Computed values

r2SCAN run on monoclinic ordered CaGa₁.₅Al₀.₅ [Cm, No. 8] finished: ε_2 at 0.5 eV excluding the intraband (Drude) term = 26, ε_2 at 0.75 eV excluding the intraband (Drude) term = 28, ε_2 at 1 eV excluding the intraband (Drude) term = 28, ε_2 at 1.25 eV excluding the intraband (Drude) term = 26, ε_2 at 1.5 eV excluding the intraband (Drude) term = 27, ε_2 at 2 eV excluding the intraband (Drude) term = 29
r2SCAN run on orthorhombic Ag₄Sn₄Sr₃ [Immm, No. 71] finished: ε_2 at 3 eV excluding the intraband (Drude) term = 9.2, ε_2 at 5 eV excluding the intraband (Drude) term = 5.6
r2SCAN run on orthorhombic HfTaW [Imma, No. 74] finished: ε_2 at 3 eV excluding the intraband (Drude) term = 21, ε_2 at 5 eV excluding the intraband (Drude) term = 9.9
r2SCAN+rVV10 run on cubic ordered InSb₀.₁₂₅As₀.₈₇₅ [F4̄3m, No. 216] finished: ε_2 at 3 eV excluding the intraband (Drude) term = 9.2, ε_2 at 5 eV excluding the intraband (Drude) term = 9.6
r2SCAN run on orthorhombic Ca₂Ge₄IrRh [Amm2, No. 38] finished: ε_2 at 0.5 eV excluding the intraband (Drude) term = 35, ε_2 at 0.75 eV excluding the intraband (Drude) term = 30, ε_2 at 1 eV excluding the intraband (Drude) term = 29, ε_2 at 1.25 eV excluding the intraband (Drude) term = 21, ε_2 at 1.5 eV excluding the intraband (Drude) term = 14, ε_2 at 2 eV excluding the intraband (Drude) term = 12
r2SCAN run on Ca3Ag8Al [R3m] finished: ε_2 at 0.5 eV excluding the intraband (Drude) term = 125, ε_2 at 0.75 eV excluding the intraband (Drude) term = 77, ε_2 at 1 eV excluding the intraband (Drude) term = 39, ε_2 at 1.25 eV excluding the intraband (Drude) term = 24, ε_2 at 1.5 eV excluding the intraband (Drude) term = 16, ε_2 at 2 eV excluding the intraband (Drude) term = 9.3
r2SCAN+rVV10 run on orthorhombic Ba₃Li₄Sb₄ [Immm, No. 71] finished: ε_2 at 0.5 eV excluding the intraband (Drude) term = 0.43, ε_2 at 0.75 eV excluding the intraband (Drude) term = 0.27, ε_2 at 1 eV excluding the intraband (Drude) term = 1.3, ε_2 at 1.25 eV excluding the intraband (Drude) term = 2.6, ε_2 at 1.5 eV excluding the intraband (Drude) term = 2.7, ε_2 at 2 eV excluding the intraband (Drude) term = 2.9
r2SCAN run on tetragonal ordered Pt₃In₀.₇₅Al₀.₂₅ [P4/mmm, No. 123] finished: ε_2 at 3 eV excluding the intraband (Drude) term = 14, ε_2 at 5 eV excluding the intraband (Drude) term = 7.1